Simulation summary

We ran PBE on TaWC₂ (space group No. 25) and found that its atomic volume is 11 Å³/atom.
We ran PBE on WVO4 (space group Pmn21) and found that its atomic volume is 11 Å³/atom.